Computed values

We ran HSE12s on ScAu2Cd [Fm-3m] and found that its calculated bandgap is 0.00 eV.
When nitrogen dioxide [Im-3] (at 2 GPa) is calculated with rVV10, the calculated bandgap is 2.57 eV.
We ran DFT (LDA) on ordered Sb2Se0.5Te2.5 [R-3m] and found that its calculated bandgap is 0.00 eV.
When TiSi3C4 [R3m] is calculated with AM05, the calculated bandgap is 1.10 eV.